First-principles data

Q: What does DFT (PBEsol) give for ScAlSi2O7 (#5)?
A: The average Al-site bond length (6 nearest neighbors) is 1.929 Å.